DFT results

Pd4In3Sn2Sb [P3m1]
functional: PET-OMat-S (machine-learned potential)
ΔHf: -0.4 eV atom⁻¹

Na4TeO5 [I4]
functional: r²SCAN
ΔHf: -1.7 eV atom⁻¹

ordered SnSe0.75S0.25 [C2]
functional: optB88-vdW
remark: doubtful: it includes the strain energy of another functional's geometry
ΔHf: -0.3 eV atom⁻¹

Sc2RuPd [Fm-3m]
functional: PBEsol
ΔHf: -0.8 eV atom⁻¹